Calculated properties

1. Ba2RuAu (space group R3m): PET-OMat-S (machine-learned potential) formation energy -0.05 eV per atom
2. Mn5Au (space group P-62m): vdW-DF-cx (remark: doubtful: it includes the strain energy of another functional's geometry) formation energy 0.61 eV per atom
3. SrWF6 (space group Fm-3m, #225), started as Fm-3m: DFT (PBEsol) formation energy -2.86 eV per atom
4. Ti2CoPt2CuAl2 (space group P-4m2, #115): DFT (PBEsol) (remark: not the ground state) formation energy -0.72 eV per atom
5. Cd2CoC10N4O8H14Cl4 (space group P-1, #2): BEEF-vdW formation energy -0.61 eV per atom
6. Ca2PtSn (space group Cmc21, #36): DFT (PBEsol) formation energy -0.82 eV per atom
7. La6GeAs2 (space group Amm2): SevenNet-0 (machine-learned potential) formation energy -0.87 eV per atom
8. Zr4TiC4 (space group I4/m): hybrid DFT (HSE06) (remark: doubtful: it includes the strain energy of another functional's geometry) formation energy -0.92 eV per atom
9. Li7Pt2 (space group P-31m, #162): MACE-MPA-0 (machine-learned potential) formation energy -0.29 eV per atom
10. MgAg4As2 (space group R-3m, #166): hybrid DFT (HSE06) (remark: doubtful: it includes the strain energy of another functional's geometry) formation energy -0.10 eV per atom
11. LiAlSnPbO6 (space group R3, #146): hybrid DFT (HSE06) formation energy -1.87 eV per atom
12. BaZnCdGa2 (space group Imm2, #44): DFT (LDA) formation energy -0.38 eV per atom
13. Sr4Al5Ga (space group Amm2, #38): SevenNet-0 (machine-learned potential) formation energy -0.26 eV per atom
14. BaCe2O4 (space group Cmcm): DFT (PBEsol) formation energy -3.15 eV per atom
15. Sn2GeMgSe4 (space group Pm, #6): rVV10 formation energy -0.57 eV per atom
16. Mn2FeSn (space group P4/mmm, #123): DFT (PBEsol) formation energy 0.11 eV per atom